Calculations on the reaction of adsorbed HCOOH with adsorbed F to give adsorbed HCOO and adsorbed HF on Ru(0001) pre-covered with 11.8 F atoms per nm² (in-plane cell area 1.02 nm²) with RPBE//rev-vdW-DF2 (remark: only an estimate, as no saddle converged; it binds differently on the clean surface) yield an energy of the transition state less that on the clean surface, both relative to the gas of 2.11 eV.
With r2SCAN+rVV10//rev-vdW-DF2, we obtain for the reaction MoCp2Cl2* → Mo(cyclo[CCHCHCHCH])CpCl2* + H* on Mo(110) precovered with 14.3 Zn per nm² (in-plane cell area 1.75 nm²) (remark: the same calculation in rev-vdW-DF2 missed its lab check on clean surfaces' barriers; the barrier may be too high, as the path starts above the reactants' lowest state; it binds differently on the clean surface) an energy of the transition state less that on the clean surface, both relative to the gas of 2.45 eV.